B3LYP-D4/C-PCM with no outer waters predicts that [Ni(CH$_{3}$S)(H$_{2}$O)$_{5}$]+ in aqueous media (octahedral, triplet, ligand bound by 1 thiol S; ligand, in any protonation state: methanethiolate) has a bond length from Ni to the ligand's thiol S of 2.362 Å, a shortest bond length from Ni to water of 2.120 Å and a longest bond length from Ni to water of 2.154 Å.